4H-SiC in P63mc, Fe on C's site, on the 2a site with 4 Si neighbours at a mean 1.89 Å by DFT (r2SCAN) -> nearest-neighbour Fe–Si distance, charge state 0 2.04 Å, Fe displacement from the ideal lattice site, charge state 0 1.11 Å, nearest-neighbour Fe–C distance, charge state -2 2.07 Å, Fe displacement from the ideal lattice site, charge state -2 1.71 Å
GeSi₃ in P4̄m2, tetragonal, Fe_Si, an ordered alloy, on the 2g site with 2 Si + 2 Ge neighbours at a mean 2.38 Å by DD-RSH-CAM -> nearest-neighbour Fe–Si distance, charge state 0 2.44 Å, Fe displacement from the ideal lattice site, charge state 0 0.05 Å, nearest-neighbour Fe–Si distance, charge state -1 2.44 Å, Fe displacement from the ideal lattice site, charge state -1 0.03 Å